Computed values

Task: estimate the DD-r2SCAN result for Zr on the Hf site in m-hafnia (total spin moment of 0 μB in the 0 charge state and 1 μB in the -1 charge state) (remark: from an extrapolated curve; such values missed their lab check).
Answer: lattice relaxation energy in charge state -1, starting from the relaxed structure of charge state 0 0.81 eV and HR factor, q = -1, starting at the q = 0 geometry 17

Task: estimate the DFT (r2SCAN) result for As on the Si site in β-silicon nitride (net spin moment: 1 μB for charge 0, 0 μB for charge -1, metastable defect configuration for charge -1) (remark: one charge is never the lowest (negative U); such values missed their lab check).
Answer: lattice relaxation energy in charge state 0, starting from the relaxed structure of charge state -1 1.33 eV and lattice relaxation energy in charge state -1, starting from the relaxed structure of charge state 0 1.17 eV